A sheet of WSe2 was studied in r2SCAN, where its conduction band minimum below the vacuum level equals 3.7 eV.

Within r²SCAN+D3(BJ)-ATM+SOC, a 2D sheet of CaHI is found to have a conduction band minimum below the vacuum level of 2.5 eV.

Within PBEsol, a sheet of Mg2Cd2I5Cl3 is found to have a conduction band minimum below the vacuum level of 4.0 eV.

Within r2SCAN, a 2D sheet of BiPSeTe$_{2}$ (remark: doubtful) is found to have a conduction band minimum below the vacuum level of 4.5 eV.